DFT results

Compound & Symmetry & Case & Theory & Result \\
\hline
CaY$_4$Ga$_3$ & I4/mcm, #140 & - & r²SCAN & magnetic moment 0.10 μB per atom \\
CaPb$_5$(131) & Cmmm, #65 & - & r²SCAN & surface energy 0.36 J/m² \\
BiZn(OH)Te$_2$·5H$_2$O & Cm, #8 & - & optB86b-vdW & volume 13.4 Å³ per atom \\
Ag$_2$MgGeTe$_4$ & I-42m, #121 & temperature: 900, bands: hse06 & Boltzmann transport with scattering in proportion to the density of states (r2SCAN's bands fitted to HSE06's, with spin-orbit coupling) & Seebeck coefficient without doping at 900 K, with scattering in proportion to the density of states -321 μV/K \\
Mg$_2$HfN$_2$ & R-3m, #166 & spin-orbit: if heavy & the bands' velocities (r2SCAN, with PBEsol's spin-orbit correction) & plasma energy in r2SCAN, with any correction for spin-orbit coupling 3.57 eV \\
Ta$_7$Sb(211) & F4$_1$32, #210 & - & r²SCAN & surface energy 2.41 J/m² \\
Sr$_4$Re$_6$O$_{19}$ & I23, #197 & - & HSE06 & calculated band gap 0.00 eV \\
Li2SiO3 & C2/m & - & r²SCAN & bulk modulus 151 GPa \\
Hg$_5$Zn$_7$S$_{12}$ & P2$_1$, #4 & - & r2SCANh & static dielectric constant 11.6 \\
ZrNbO$_3$N & P2$_1$, #4 & - & HSE06 & formation energy -2.66 eV per atom \\
Li2BC5 & Cmcm & - & r²SCAN & shear modulus 139 GPa; Young's modulus 330 GPa \\
Ba$_5$Sn$_2$Te$_2$O$_{15}$ & P-3m1, #164 & temperature: 300 & Boltzmann equation in PET-MAD, on a structure that the potential relaxed and DFT didn't & mean lattice thermal conductivity at 300 K by the Boltzmann equation in a learned potential 2.85 W/(m K); lattice thermal conductivity in its best direction at 300 K by the Boltzmann equation in a learned potential 3.38 W/(m K); lattice thermal conductivity in its worst direction at 300 K by the Boltzmann equation in a learned potential 1.81 W/(m K); ratio of the best direction's lattice thermal conductivity to the worst's at 300 K by the Boltzmann equation in a learned potential 1.87; mean lattice thermal conductivity with one isotope of each element at 300 K by the Boltzmann equation in a learned potential 2.90 W/(m K); mean width of the phonons, as a share of their frequency, at 300 K by the Boltzmann equation in a learned potential 2.44 % \\
wolframite-type MgMoO4 & P2/c & (111) surface & r²SCAN & surface energy 0.76 J/m² \\
Sr$_4$Ga$_2$Al$_3$Ge$_{18}$ & P23, #195 & - & r²SCAN & shear modulus 35 GPa; Young's modulus 88 GPa \\
CIPS (CuInP$_2$S$_6$) & - & - & r2SCAN+rVV10 & volume 21.1 Å³ per atom \\
MnSi3P5 & P1 & - & HSE06 & calculated band gap 1.48 eV \\